dissociation of adsorbed cyclo[C(C(C)(CH3))CHCHC(CO)CHCH] into cyclo[C(C(C)(CH3))CHCHC(C)CHCH]* and O* on Ru(10-11)
functional: rev-vdW-DF2
remark: not checked against measurements
reaction energy with each species adsorbed separately: -0.46 eV

MoO2I2* + B* → MoO2I* + BI* on Mo(321)
functional: rev-vdW-DF2
remark: this method puts whole depositions too far uphill
reaction energy with each species adsorbed separately: 1.33 eV

the reaction I2* → 2 I* on Si-terminated tetragonal WSi2(112)
functional: r²SCAN+rVV10//rev-vdW-DF2
remark: not checked against measurements
reaction energy with each species adsorbed separately: -2.21 eV

Al(N(CH3)2)Cl2* → Al(N(CH3)2)Cl* + Cl* on the Al/Rh-terminated RhAl(110) surface
functional: RPBE//rev-vdW-DF2
remark: this method puts whole depositions too far uphill
reaction energy with each species adsorbed separately: -0.15 eV

a-SiCN:H with 39 at.% H (modeled as Si36N22C28H54), reaction Si-N + H2 → Si-H + H-N of one molecule with one Si-N bond, one representative scissile bond of 1.78 Å making angles of 120° and 125° at N, first shells: 3 N and 1 C around the attacked Si, 3 Si around the leaving N
functional: PBE0-D3(BJ) on r²SCAN+rVV10 geometries
remark: the same calculation in r2SCAN+rVV10 missed its lab check on reaction energies; the glass is a bond-switching model
net reaction energy E_rxn (reference: molecule in vacuum and empty glass matrix, negative values favorable): 0.87 eV

CH3C(O)O* + O* → CH2C(O)O* + OH* on Rh(111)
functional: optB88-vdW//rev-vdW-DF2
remark: not checked against measurements
reaction energy with each species adsorbed separately: 0.73 eV

amorphous TiO2 with 4.1 OH per nm², reaction O-[C3H9Si]* + Hf(NMe2)4 → O-Hf(NMe2)3* + [C3H9Si]NMe2 (Hf(NMe2)4 = tetrakis(dimethylamido)hafnium) at a full inhibitor layer of (dimethylamino)trimethylsilane (bound by SiMe3(NMe2) + H* → SiC3H9* + C2H7N; 3.4 per nm²), less one molecule per cell,, 1.46 nm² cell
functional: r²SCAN+rVV10
remark: not checked against measurements; one patch of a glass that a learned potential made
reaction energy to the adsorbed products, relative to the separated reactants: -0.53 eV
ΔE, separated reactants → separated products: -0.47 eV

reaction Al(iPr-amd)Cl* → Al(iPr-amd)* + Cl* on Al/Co-terminated CoAl(110), iPr-amd: N,N'-diisopropylacetamidinate
functional: optB88-vdW//rev-vdW-DF2
remark: this method puts whole depositions too far uphill; the program warned about an electronic state
reaction energy with each species adsorbed separately: -0.06 eV